Simulation summary

r2SCAN with semicore states gives an In atom (bonded to 5 O at 2.06 to 2.25 Å) in a-InGaZnO4 (low density, 4.75 g/cc) (defect-free, quenched sample 3) (remark: such values missed their lab check, which had only other elements; a learned potential made the glass) a ¹¹⁵In quadrupolar coupling constant C_Q of 343 MHz.